Calculations on triclinic magnesium aluminum boride MgAl2B28 (No. 1) with HSE06 hybrid DFT yield an energy of formation of -0.1 eV per atom. Calculations on HfTe7Se8O32 (P1) with r²SCANh yield a net moment of 0.0 μB per atom.